[LAK on r²SCAN geometries] amorphous 2:1:3 indium-gallium-zinc oxide, O atom (neighbours Ga at 1.86 Å (which has 4 O), Zn at 2.11 Å (4 O), Zn at 2.13 Å (4 O), In at 2.19 Å (5 O); 2.4 Å from the defect) at an O vacancy holding one H (charge +1; as H on metal; the missing O was bonded to 2 In, 1 Ga and 1 Zn; nearest metals In at 2.1 Å, In at 2.3 Å, Ga at 2.3 Å, Zn at 3.0 Å and Zn at 3.4 Å) (remark: such values missed their lab check; a learned potential made the glass): quadrupole coupling C_Q of ¹⁷O = -1.81 MHz, field-gradient asymmetry η = 0.48
[LAK on r²SCAN geometries] amorphous InGaZnO4 of low density (5.24 g/cm³), O atom (bonded to 1 In and 2 Zn; 2.97 Å from the defect) at an O vacancy holding one H (charge -1; as H on metal; the missing O was bonded to 2 Ga and 1 Zn; nearest metals Ga at 1.8 Å, Zn at 2.0 Å, Ga at 2.8 Å, Zn at 3.1 Å and Zn at 3.6 Å) (remark: such values missed their lab check; a learned potential made the glass; it may ionize in a larger cell; metals trap two of the electrons, and in HSE06 such forms are almost never as stable as charge +1): quadrupole coupling C_Q of ¹⁷O = 2.68 MHz
[r2SCAN] a-Ga-Zn-O (cation ratio Ga:Zn = 1:2), O atom (bonded to 1 Ga and 3 Zn; 3.27 Å from the defect) at an O vacancy holding one H (charge +1; as H on metal; the missing O was bonded to 4 Zn; nearest metals Zn at 1.8 Å, Zn at 2.0 Å, Zn at 2.5 Å, Zn at 3.0 Å and Ga at 3.0 Å) (remark: such values missed their lab check; a learned potential made the glass): quadrupole coupling C_Q of ¹⁷O = 2.98 MHz, field-gradient asymmetry η = 0.79
[r²SCAN with semicore states] amorphous 2:2:1 indium-gallium-zinc oxide, O atom (bonded to 2 In, 1 Ga and 1 Zn at 1.88 to 2.33 Å), sample 3, generated by quenching, no defect introduced (remark: such values missed their lab check; a learned potential made the glass; the sign means little, as η is near 1): quadrupole coupling C_Q of ¹⁷O = 1.93 MHz